Calculated properties

Q: What does SevenNet-l3i5 (machine-learned potential) give for Y₆AlN₇ (C2/m)?
A: The Voigt–Reuss–Hill shear modulus is 94.42 GPa, the Young's modulus (Voigt–Reuss–Hill average) is 235.8 GPa, the polycrystalline Poisson's ratio ν (Hill average) is 0.249, the polycrystalline longitudinal sound velocity is 7.138 km/s, the polycrystalline transverse sound velocity is 4.129 km/s and the Debye temperature from elastic constants is 564.8 K.

Q: What does DFT-PBEsol give for InAl₂P₂As (Imm2)?
A: The Voigt–Reuss–Hill shear modulus is 37.87 GPa and the Young's modulus (Voigt–Reuss–Hill average) is 97.31 GPa.

Q: What does DFT-PBEsol give for SrAlGeH (P3m1)?
A: The Voigt–Reuss–Hill shear modulus is 41.59 GPa, the Young's modulus (Voigt–Reuss–Hill average) is 98.65 GPa, the elastic constant C11 is 143.2 GPa, the elastic constant C12 is 38.92 GPa and the elastic constant C13 is 23.28 GPa.

Q: What does PET-OMAD-S (machine-learned potential) give for InGa2PAs2 (P3m1)?
A: The Voigt–Reuss–Hill shear modulus is 32.37 GPa, the Young's modulus (Voigt–Reuss–Hill average) is 82.87 GPa, the elastic constant C11 is 109.2 GPa, the elastic constant C12 is 40.18 GPa, the elastic constant C13 is 34.90 GPa and the elastic constant C33 is 127.2 GPa.

Q: What does PET-OMat-S (machine-learned potential) give for Mn₃FeCo₁₂ (P4/mmm)?
A: The Voigt–Reuss–Hill shear modulus is 148.2 GPa, the Young's modulus (Voigt–Reuss–Hill average) is 334.4 GPa, the elastic constant C11 is 266.5 GPa, the elastic constant C12 is 101.1 GPa, the elastic constant C13 is 91.10 GPa and the elastic constant C33 is 251.5 GPa.

Q: What does PET-OMat-S (machine-learned potential) give for Ru5Ni3 (Pmm2)?
A: The Voigt–Reuss–Hill shear modulus is 119.5 GPa and the Young's modulus (Voigt–Reuss–Hill average) is 310.3 GPa.

Task: estimate the DFT-PBEsol result for MgCdGa4O8 (F-43m).
Answer: Voigt–Reuss–Hill shear modulus 64.52 GPa, Young's modulus (Voigt–Reuss–Hill average) 172.2 GPa, elastic constant C11 222.8 GPa, elastic constant C12 149.2 GPa and elastic constant C44 93.94 GPa

Q: What does MACE-MPA-0 (machine-learned potential) give for Mg₃Sc₃Tl₂ (Amm2)?
A: The Voigt–Reuss–Hill shear modulus is 18.43 GPa and the Young's modulus (Voigt–Reuss–Hill average) is 48.69 GPa.

Task: estimate the DFT (LDA) result for NbAs (I4₁md).
Answer: Voigt–Reuss–Hill shear modulus 98.01 GPa, Young's modulus (Voigt–Reuss–Hill average) 250.0 GPa, elastic constant C11 305.3 GPa, elastic constant C12 162.1 GPa, elastic constant C13 126.4 GPa and elastic constant C33 248.2 GPa

Q: What does MACE-MPA-0 (machine-learned potential) give for Ag₃NbO₄ (C2/c)?
A: The Voigt–Reuss–Hill shear modulus is 9.52 GPa, the Young's modulus (Voigt–Reuss–Hill average) is 26.26 GPa, the polycrystalline Poisson's ratio ν (Hill average) is 0.380, the polycrystalline longitudinal sound velocity is 2.866 km/s, the polycrystalline transverse sound velocity is 1.263 km/s and the Debye temperature from elastic constants is 166.0 K.

Q: What does PET-OMat-S (machine-learned potential) give for Mg₄OsN₄ (P4̄3m)?
A: The Voigt–Reuss–Hill shear modulus is 65.83 GPa, the Young's modulus (Voigt–Reuss–Hill average) is 168.5 GPa, the elastic constant C11 is 228.0 GPa, the elastic constant C12 is 77.57 GPa, the elastic constant C44 is 60.22 GPa and the polycrystalline Poisson's ratio ν (Hill average) is 0.280.

Task: estimate the DFT-PBE result for YAlN2 (P4/mmm) (on the lattice of YScN2).
Answer: Voigt–Reuss–Hill shear modulus 101.4 GPa, Young's modulus (Voigt–Reuss–Hill average) 237.8 GPa, elastic constant C11 280.2 GPa, elastic constant C12 7.22 GPa, elastic constant C13 75.71 GPa and elastic constant C33 212.4 GPa

Task: estimate the MACE-MPA-0 (machine-learned potential) result for LaYAl₂O₆ (P3̄m1).
Answer: Voigt–Reuss–Hill shear modulus 35.55 GPa, Young's modulus (Voigt–Reuss–Hill average) 98.75 GPa, elastic constant C11 149.8 GPa, elastic constant C12 137.6 GPa, elastic constant C13 133.7 GPa and elastic constant C33 268.8 GPa

Task: estimate the PET-OMat-S (machine-learned potential) result for C15 ScAl2 (Fd-3m).
Answer: Voigt–Reuss–Hill shear modulus 71.88 GPa, Young's modulus (Voigt–Reuss–Hill average) 169.3 GPa, elastic constant C11 186.9 GPa, elastic constant C12 37.96 GPa and elastic constant C44 70.21 GPa

Q: What does DFT-PBEsol give for TaAs (I41md)?
A: The Voigt–Reuss–Hill shear modulus is 95.95 GPa, the Young's modulus (Voigt–Reuss–Hill average) is 246.6 GPa, the elastic constant C11 is 304.9 GPa, the elastic constant C12 is 170.1 GPa, the elastic constant C13 is 133.6 GPa and the elastic constant C33 is 253.7 GPa.

Q: What does MACE-MPA-0 (machine-learned potential) give for diamond cubic Si (Fd-3m)?
A: The Voigt–Reuss–Hill shear modulus is 49.18 GPa, the Young's modulus (Voigt–Reuss–Hill average) is 124.0 GPa, the elastic constant C11 is 127.3 GPa, the elastic constant C12 is 65.86 GPa, the elastic constant C44 is 67.40 GPa and the polycrystalline Poisson's ratio ν (Hill average) is 0.261.
In the lab, it shows a shear modulus of 64.5 GPa, a Young's modulus of 169 GPa (diamond, 298 K, in the (111) plane), a C11 of 167.4 GPa (single crystal, 298 K), a C12 of 63.9 GPa (diamond, 300 K), a C44 of 79.62 GPa (cubic, single crystal, 298 K) and a Poisson's ratio of 0.28 (298 K).